Computed values

lone Pt atom adsorbed on Rh(111) with both in-plane lattice constants expanded by 1.5%; DFT (PBEsol) (remark: not checked against measurements); lowest hopping diffusion barrier: 0.178 eV
C (space group Fd-3m), Mg on C's site next to interstitial H, in its lowest form at each charge; DD-r²SCAN (remark: the spin is unsure); E(+1/0) - E_VBM: 1.29 eV; pressure derivative of the (+1/0) level position above the valence-band maximum: -1 meV/GPa; ∂(E_CBM − ε(+1/0))/∂P: 7 meV/GPa
Si, Ge-Se pair (Ge_{Si}–Se_{Si}), spin state with total moment 0 μB for defect charge +2 and 1 μB for defect charge +1; DFT (r2SCAN) (remark: this method missed its lab check); E(+2/+1) - E_VBM: 0.24 eV; E_CBM - E(+2/+1): 0.54 eV
regular Al-O bond near the interface of Al₂SiO₅ on GaN(0001), 1.4 Å into the amorphous Al2SiO5 from interface 1, the Ga face, (0001), of GaN against Al2SiO5, total charge 0, reaction: among the atoms of Al-O + HF, a step that breaks O-H, O-Al, O-Al, Al-F, Al-O and Al-F and forms O-H, Al-O, Al-F and Al-O; DFT (r2SCAN) (remark: one path at one site in one model; an end point may not be fully relaxed; not checked against measurements); IS energy referenced to the separated reactants, neutral site and gas-phase HF: 0.25 eV
O4 Si1 Zr1 (space group I4₁/amd), P-vacancy pair (P_{Si}–V_{Si}), global-minimum configuration found for each charge state; hybrid DFT (HSE06) (remark: not checked against measurements); E(0/−3) - E_VBM: 2.63 eV; pressure derivative of the (0/-3) level position above the valence-band maximum: 14 meV/GPa; ∂(E_CBM − ε(0/-3))/∂P: 14 meV/GPa
L10 TiAl(101) / 7.2 F atoms per nm² / L10 TiAl(101) junction, stacking from bottom to top, close-packed rows parallel, leads aligned; DFT (r2SCAN) (remark: an idealized interface; a lower electronic state may exist); d_min(F-Al): 1.93 Å; d_min(F-Ti): 1.94 Å
H2Se adsorbed on bare monoclinic ZrO2(-111), coverage 0.75 per nm², intact; r²SCAN+rVV10 (remark: at best metastable, as a reacted form is lower in r2SCAN+rVV10); net Bader charge of the adsorbate: 0.04 e; vacuum level shift upon adsorption: -0.24 eV
amorphous GaZnO_x (Ga/Zn = 5/1), Ga atom (bonded to 5 O; 3.25 Å from the defect) at an O vacancy (charge +2; the missing O was bonded to 3 Ga; nearest metals Ga at 1.6 Å, Ga at 2.2 Å, Ga at 2.6 Å, Ga at 3.3 Å and Ga at 3.4 Å); LAK on r²SCAN geometries (remark: such values missed their lab check; a learned potential made the glass; includes a lasting rearrangement of the glass); ⁷¹Ga quadrupole coupling C_Q (eQV_zz/h): -26.8 MHz